Simulation summary

We ran harmonic transition-state theory on optB88-vdW//rev-vdW-DF2 on the reaction RuOF4* + AlH2* → RuOF3* + AlH2F* on Ru(0001) (remark: the same calculation in rev-vdW-DF2 missed its lab check on barriers; further bonds break past the saddle) and found that its log10(k<sub>rev</sub>/s⁻¹) at 300 °C, per site at unit coverages is -7.1. We ran harmonic transition-state theory on rev-vdW-DF2 on the reaction BH3* → BH2* + H* on Mo(110) precovered with 23.2 B per nm² (1.12 nm² cell) (remark: this method missed its lab check on clean surfaces' barriers; an adsorbed state may be short-lived) and found that its log10(k<sub>rev</sub>/s⁻¹) at 300 °C, per site at unit coverages is 8.8. We ran harmonic transition-state theory on RPBE//rev-vdW-DF2 on the reaction MoOCl<sub>4</sub>* + SiCl<sub>3</sub>* → MoOCl<sub>3</sub>* + SiCl<sub>4</sub>* on the Si-terminated tetragonal MoSi<sub>2</sub>(112) surface (remark: a lower path, on which other bonds change too, may exist; a much lower path may exist; further bonds break past the saddle) and found that its log10(k<sub>rev</sub>/s⁻¹) at 300 °C, per site at unit coverages is -3.4. We ran harmonic transition-state theory on r2SCAN+rVV10//rev-vdW-DF2 on the reaction AlF* + H* → Al* + HF* on Al-terminated RuAl(100) (remark: the same calculation in rev-vdW-DF2 missed its lab check on barriers; a lower path, on which other bonds change too, may exist) and found that its log10(k<sub>rev</sub>/s⁻¹) at 300 °C, per site at unit coverages is 8.3. We ran harmonic transition-state theory on rev-vdW-DF2 on the reaction Rh(cyclo[CH2CHCHCHCHCH])(EtCp)* → Rh(EtCp)* + cyclo[CH2CHCHCHCHCH]* on Rh(211) (remark: this method missed its lab check on barriers) and found that its log10(k<sub>rev</sub>/s⁻¹) at 300 °C, per site at unit coverages is 6.5. We ran harmonic transition-state theory on RPBE//rev-vdW-DF2 on the reaction CO* → C* + O* on Ni/Si-terminated NiSi(111) (remark: the surface itself rearranges) and found that its log10(k<sub>rev</sub>/s⁻¹) at 300 °C, per site at unit coverages is -4.8. When the Ir(111) surface reaction step IrCl₃(s) + Si(CH₃)₃(s) → IrCl₂(s) + SiCl(CH₃)₃(s), with (s) denoting an adsorbed surface species is calculated with harmonic transition-state theory on optB88-vdW//rev-vdW-DF2 (remark: the same calculation in rev-vdW-DF2 missed its lab check on barriers; a bond is so stretched that an adsorbate may be little more than its pieces), the log10(k<sub>rev</sub>/s⁻¹) at 300 °C, per site at unit coverages is 2.0. When the elementary step WOF* + * → WF* + O* on tetragonal WSi<sub>2</sub>(112) with Si termination is calculated with harmonic transition-state theory on optB88-vdW//rev-vdW-DF2 (remark: the same calculation in rev-vdW-DF2 missed its lab check on barriers; the surface itself rearranges), the log10(k<sub>rev</sub>/s⁻¹) at 300 °C, per site at unit coverages is 2.9. We ran harmonic transition-state theory on r2SCAN+rVV10//rev-vdW-DF2 on the CH<sub>2</sub>CHCC* → CHCHCC* + H* step on the Si-terminated PtSi(011) slab (axes b < a < c) (remark: the same calculation in rev-vdW-DF2 missed its lab check on barriers) and found that its log10(k<sub>rev</sub>/s⁻¹) at 300 °C, per site at unit coverages is -0.1. We ran harmonic transition-state theory on rev-vdW-DF2 on the elementary step cyclo[CH(SiI<sub>2</sub>)CHCHCHCH]* → c-C5H5* + SiI<sub>2</sub>* on the nickel-terminated δ-Ni<sub>2</sub>Si(100) surface (cell with b < a < c) (remark: this method missed its lab check on barriers; a bond is so stretched that an adsorbate may be little more than its pieces) and found that its log10(k<sub>rev</sub>/s⁻¹) at 300 °C, per site at unit coverages is 0.8. When the elementary step Al(CH<sub>3</sub>)<sub>2</sub>Cl* → Al(CH<sub>3</sub>)<sub>2</sub>* + Cl* at the Al/Co-terminated (110) surface of CoAl is calculated with harmonic transition-state theory on RPBE//rev-vdW-DF2 (remark: it probably has a faster way to split; no saddle was found on the path), the log10(k<sub>rev</sub>/s⁻¹) at 300 °C, per site at unit coverages is 10.9 and the log10 of the reactive sticking coefficient at 300 °C is -0.3. We ran harmonic transition-state theory on rev-vdW-DF2 on the reaction TiCl4* + H* → TiCl3* + HCl* on Si-terminated C49-TiSi2(021) (axes a < c < b) (remark: this method missed its lab check on barriers; the surface itself rearranges; the path may rise further; only an estimate, as no saddle converged) and found that its log10(k<sub>rev</sub>/s⁻¹) at 300 °C, per site at unit coverages is 10.2.